Computed values

We ran RPBE on HCl adsorbed on Ru(0001), with a quarter layer of O in hcp hollows (2×2) (coverage 0.99 per nm², intact) (remark: at best metastable, as a reacted form is lower in r2SCAN+rVV10) and found that its shortest bond from adsorbate Cl to surface Ru is 2.76 Å.
We ran PBEsol (partly with r²SCAN force constants) + T-matrix and Boltzmann transport on Ge on As's site in zinc-blende AlAs (space group F-43m) (charge -1, no free-carrier scattering, 1e20 defects/cm³) (remark: the same calculation in r2SCAN missed its lab check on dopants that give free carriers; the defect's scattering is probably a little low; the change in the bonds probably reaches beyond the atoms calculated) and found that its mean phonon-defect scattering rate (0.5 THz) is 0.0027 ns⁻¹, its mean phonon-defect scattering rate (1 THz) is 0.049 ns⁻¹, its mean phonon-defect scattering rate (1.5 THz) is 0.29 ns⁻¹, its mean phonon-defect scattering rate (2 THz) is 3.7 ns⁻¹, its mean phonon-defect scattering rate (3 THz) is 21 ns⁻¹ and its mean phonon-defect scattering rate (4 THz) is 19 ns⁻¹.
We ran ωB97M(2)//PBE0-D3(BJ) on the gas-phase reaction TaMe5 + H2O → TaMe4(OH) + CH4 (remark: not checked against measurements) and found that its reaction enthalpy at 298 K is -174.4 kJ/mol.
When an O atom (bonded to 1 In and 2 Ga; 2.56 Å from the defect) at an O vacancy holding two H (charge 0; as two H on metals; the missing O was bonded to 1 In, 1 Ga and 2 Zn; nearest metals Ga at 1.8 Å, Zn at 2.0 Å, In at 2.2 Å, Zn at 2.3 Å and In at 3.6 Å) in a-InGaZnO₄ model prepared by cooling at 270 K/ps is calculated with r2SCAN (remark: such values missed their lab check; a learned potential made the glass), the quadrupole coupling C_Q of ¹⁷O is 5.16 MHz and the field-gradient asymmetry η is 0.68.
We ran r²SCAN+rVV10 on the band of the antisymmetric Mo-Cl stretch of Cl bonded to Mo (the lower in wavenumber of 2 such; one mode per cell) at the reacting site before the step O-MoCl4* + H2O + H2O → O-MoCl3(OH)* + HCl + H2O (earlier: MoCl5 binds at O-H and loses Cl as HCl) on α-cristobalite SiO2(101) with 4.9 single silanols per nm² (1.6 nm² cell) and found that its mean length of the stretching bonds is 2.293 Å and its Cartesian force constant between the bond's two atoms (along the bond) is 11.0 eV/Å².
When a vacancy on the O sublattice of zinc monoxide (ZnO) (uncharged defects, concentration 1×10^20 cm^-3) is calculated with r²SCAN + T-matrix and Boltzmann transport (remark: this method missed its lab check; a lower structure may have been missed; this charge state may not be the stable one), the lattice thermal conductivity at 300 K (perpendicular to c) is 32.1 W/(m K) and the lattice thermal conductivity at 300 K (along c) is 35.8 W/(m K).
When one bismuth atom on an unsupported 1H-WSe₂ monolayer with two neighbouring columns of selenium removed (as-landed position, N_sheet = 77 with PBC) is calculated with HSE06+rVV10 on r²SCAN+rVV10 geometries, the highest filled level relative to the vacuum (on the atom's side) is -5.30 eV and the lowest empty level relative to the vacuum (on the atom's side) is -4.67 eV.
We ran r²SCAN+rVV10//rev-vdW-DF2 on the elementary step HCO* → CH* + O* on the Si-terminated (011) surface of PtSi (axes b < a < c) (remark: not checked against measurements; the surface itself rearranges) and found that its reaction energy (each species adsorbed separately) is 0.06 eV.
We ran PBEsol on Gd/Si co-doped ZrO₂ (12.5/6.25 cat.%, antipolar o-phase, Pbca) with 3.12% of its O sites vacant for charge balance (unstressed, disorder represented by a single Zr₂₆Gd₄Si₂O₆₂ quasirandom cell) (remark: not checked against measurements; the polar phase is strongly distorted) and found that its energy relative to the polar Pca21 phase is 2.0 meV per formula unit.
When a freestanding nanowire (growth direction [100], diameter 1.16 nm) of rhodium aluminide (RhAl) (space group Pm3̄m) (24 atoms per unit cell, composition Al₁₂Rh₁₂) is calculated with r2SCAN, the share of the bulk's bonds lost in the ideal cut (bonds of up to 3.09 Å) is 22 % and the share of undercoordinated atoms in the ideal cut is 67 %.
We ran PBE0-D3(BJ)//ωB97X-D3(BJ) on the gas-phase dissociative electron attachment e⁻ + GeMe3(NEt2) → GeMe3 + NEt2⁻ (remark: not checked against measurements) and found that its thermochemical threshold energy at 0 K is 2.44 eV.
We ran DD-RSH-CAM on Siᵢ in gallium(III) antimonide (GaSb) (remark: a lower state may be missing; a further charge may be stable; this method missed its lab check) and found that its highest stable charge is 2 e.
We ran HSE06 on a Si atom (bonded to 1 H at 1.48 Å, 1 O at 1.64 Å and 2 Si at 2.33 Å; 0.6 Å into the Si from the Si/SiO2 interface at the channel's upper face) in a stack of Al-doped HfO₂/SiO₂ bilayer on the Si(001) substrate (remark: one small model of the interface) and found that its intrinsic-atomic-orbital (IAO) charge of Si (ground state) is 0.69 e.
When the aqueous cleavage of the Si-N bond of Si(OH)3-N(CH3)2 (a cluster model of SiCN) by water (3 further explicit waters, in pure water, associative path) is calculated with ωB97M-V/SMD//B3LYP-D4 (remark: this method missed its lab check; ωB97M-V's Si-N barriers are far below those from measured etch rates), the gas-phase electronic part of the Gibbs energy barrier at 25 °C is -21.1 kJ/mol, the continuum solvation part of the Gibbs energy barrier at 25 °C is 9.7 kJ/mol, the zero-point part of the Gibbs energy barrier at 25 °C is 11.4 kJ/mol, the thermal enthalpy part of the Gibbs energy barrier at 25 °C is -5.3 kJ/mol and the entropic (-TΔS) part of the Gibbs energy barrier at 25 °C is 54.3 kJ/mol.
We ran r²SCAN-D4//ωB97X-D3(BJ) on the gas-phase dissociative ionization e⁻ + Me-amd → CH3NCNCH3⁺ + CH3 + 2 e⁻ (parent molecule: the neutral radical of the N,N'-dimethylacetamidinato ligand) (remark: not checked against measurements) and found that its thermochemical threshold energy at 0 K is 9.51 eV.
When SiH3(NMe2) adsorbed on hydroxylated bixbyite Y2O3(111), with 3.1 bridging OH per nm² (not dissociated, surface concentration 0.52E14 cm-2) is calculated with HSE06-D3//r²SCAN+rVV10 (remark: not checked against measurements), the adsorption energy (negative if bound) is -1.77 eV.